Simulation summary

Boltzmann equation in PET-MAD (on a structure that the potential relaxed and DFT didn't) predicts that BO3Tl in No. 167 (temperature: 300) has a free path beyond which half of the heat is carried at 300 K by the Boltzmann equation in a learned potential of 22.0 nm.

Boltzmann equation in PET-MAD (on a structure that the potential relaxed and DFT didn't) gives Na2PtO3 in C2/m (temperature: 300) a free path beyond which half of the heat is carried at 300 K by the Boltzmann equation in a learned potential of 35.7 nm.

Boltzmann equation in PET-MAD (on a structure that the potential relaxed and DFT didn't) predicts that magnesium nickel fluoride (MgNiF6) in No. 149 (temperature: 300) has a free path beyond which half of the heat is carried at 300 K by the Boltzmann equation in a learned potential of 23.5 nm.

Boltzmann equation in PET-MAD (on a structure that the potential relaxed and DFT didn't) gives potassium zinc oxide (K2ZnO2) in No. 139 (temperature: 300) a free path beyond which half of the heat is carried at 300 K by the Boltzmann equation in a learned potential of 6.8 nm.

Boltzmann equation in PET-OMAD (on a structure that the potential relaxed and DFT didn't) predicts that CdI2-type hafnium diselenide (temperature: 300) has a free path beyond which half of the heat is carried at 300 K by the Boltzmann equation in a learned potential of 42.5 nm.

Boltzmann equation in PET-MAD (on a structure that the potential relaxed and DFT didn't) gives Bi2PtS3Se2 in No. 164 (temperature: 300) a free path beyond which half of the heat is carried at 300 K by the Boltzmann equation in a learned potential of 53.7 nm.

Boltzmann equation in PET-MAD (on a structure that the potential relaxed and DFT didn't) gives tetragonal lanthanum oxychloride in No. 129 (temperature: 300) a free path beyond which half of the heat is carried at 300 K by the Boltzmann equation in a learned potential of 15.9 nm.

Boltzmann equation in PET-MAD (on a structure that the potential relaxed and DFT didn't) gives calcium zinc arsenide (CaZnAs4) in No. 88 (temperature: 300) a free path beyond which half of the heat is carried at 300 K by the Boltzmann equation in a learned potential of 3.6 nm.